Q: What does DFT-r2SCAN give for an isolated sheet of Sc2Sn2S5 (in the unit cell of Sc2Ge2S5)?
A: The mean distance to the nearest neighbour is 2.664 Å, the height between the outermost atoms is 13.15 Å and the mean distance from the Sn site to its 6 nearest neighbours is 2.856 Å.

Q: What does revPBE give for NaBaTiBiO6 (F-43m) (remark: doubtful: it includes the strain energy of another functional's geometry)?
A: The energy of formation is -2.0 eV per atom.

Q: What does DFT-PBE give for CuPF4 (Cmmm) (12 GPa)?
A: The net moment is 0.0 μB per atom.

Task: estimate the PBE+U result for Mg2CoTa2O8 (C2/c).
Answer: energy of formation -3.0 eV per atom

Task: estimate the DFT-PBEsol result for Sc5GaN6 (P4/mmm) (remark: without LO-TO splitting).
Answer: top optical phonon 683 cm⁻¹

Q: What does GLLB-SC give for Ga4AlP5 (Imm2) ((001) biaxial strain, ε = -3.6%)?
A: The computed band gap is 2.1 eV.

Task: estimate the DFT-PBE result for TaNb3S8 (P3m1) (in the unit cell of TaNb3Se8) (remark: doubtful).
Answer: density of states within about 0.4 eV of the Fermi level 0.705 states/eV per atom

Q: What does SevenNet-l3i5 (machine-learned potential) give for Ag2TaSbO6 (R-3) (remark: without LO-TO splitting)?
A: The top optical phonon is 832 cm⁻¹.

Task: estimate the DFT-PBEsol result for IrCo3 (P-6m2).
Answer: net moment 1.3 μB per atom

Q: What does DFT-PBE give for HfSiO4 (P21)?
A: The computed band gap is 4.7 eV.
Experiment gives HfSiO4 (amorphous) a band gap of 6.0 eV.

Q: What does DFT-r2SCAN give for PdPtNi2Si4 (Pm) (+1.5% uniaxial deformation along [010])?
A: The lattice constant a is 5.350 Å, the lattice constant b is 3.494 Å, the lattice constant c is 5.805 Å, the density is 8.131 g/cm³, the mean distance to the nearest neighbour is 2.345 Å and the shortest distance from Si to its first shell of neighbours is 2.337 Å.

Task: estimate the DFT-r2SCAN result for Zr3TiC4 (Pm-3m).
Answer: volume 12 Å³ per atom